Calculated properties

amorphous SiO2 with 1.4 free OH per nm², ligand transfer O* + CH3COCl → O-CO(CH3)* + Cl*, which hands Cl to a top Si atom (originally bonded to 4 O), 1.45 nm² cell | r2SCAN+rVV10 (remark: one patch of a glass that a learned potential made; the site is in a strained three-membered ring; the surface is metastable, as it has a lower form) | zero-point energy correction to the activation barrier, relative to the adsorbed state -0.03 eV | zero-point contribution to the energy of the transition state above the separated reactants 0.03 eV | change in zero-point energy on adsorption, before reaction 0.06 eV | ΔE_ZPE for the reaction, from isolated reactants to product 0.07 eV